First-principles data

* ZnGeO3 (zinc metagermanate) (R-3c): DFT (LDA) volume 10.5 Å³/atom
* Ta3Zr3CN2 (P3m1), using the Ta3Nb3CN2 cell parameters: DFT-r2SCAN density of states within about 0.2 eV of the Fermi level 0.471 states/eV per atom